beta-tungsten monoboride(010) surface by r²SCAN+rVV10 -> specific surface energy 3.00 J m⁻²
stannite-type CFTSe(110) surface by r²SCAN (remark: may be polar) -> specific surface energy 0.44 J m⁻²
MoPd2(001) surface (Immm) by r²SCAN+rVV10 -> specific surface energy 2.65 J m⁻²
Cu2HgSSe3Si(001) surface (Cm) by r²SCAN+rVV10 (remark: may be polar) -> specific surface energy 0.94 J m⁻²
Mn4Al11 (P-1), (10-1) surface by r²SCAN -> specific surface energy 1.41 J m⁻²
rhabdophane-type neodymium orthophosphate(11-20) surface by r²SCAN -> specific surface energy 0.76 J m⁻²
CsCuCdS2 (I-4m2), (116) surface by r²SCAN -> specific surface energy 0.22 J m⁻²
Ni2Sc2Zn(211) surface (P4/m), non-spin-polarized by r²SCAN -> specific surface energy 1.46 J m⁻²
KLiZnO2 (C2/m), (11-5) surface by r²SCAN -> specific surface energy 0.59 J m⁻²
MoTe4Ti4(210) surface (I4/m) by GGA-PBEsol -> specific surface energy 0.57 J m⁻²
MoZn3(111) surface (Pm-3m) by r²SCAN -> specific surface energy 2.04 J m⁻²
Ca3SnSe4 (R-3m), (0001) surface by r²SCAN (remark: may be polar) -> specific surface energy 1.64 J m⁻²
B2Na3Pt7(0001) surface (R-3m) by r²SCAN -> specific surface energy 1.13 J m⁻²
HgNa2Pb(111) surface (Cmcm) by r²SCAN+rVV10 -> specific surface energy 0.47 J m⁻²
CuAl2-type dichromium boride(112) surface, non-spin-polarized by r²SCAN -> specific surface energy 3.79 J m⁻²
In4SnSb2Se (I-42m), (110) surface by r²SCAN+rVV10 -> specific surface energy 0.53 J m⁻²